DFT results

In3Al2PSb4 (R3m) | GAM | volume 33 Å³ per atom